Computed values

crystal, system, method, remark, isotropic part of the ²⁹Si hyperfine tensor [MHz], axial component b of the ²⁹Si hyperfine tensor (A∥ = a + 2b) [MHz]
4H-carborundum, "Ti substituting for Si next to an O interstitial defect (Ti(Si)–O(i)), 4H polytype, charge +1, spin 1/2, on the quasi-cubic site of Si, about Cs symmetry, nucleus: Si with 1 O at 1.69 Å and 3 C at 1.83 to 1.86 Å, 2.67 Å from the atom with the most spin", r²SCAN on HSE06 geometries, the isotropic part lacks core polarization, -22.5, -3.81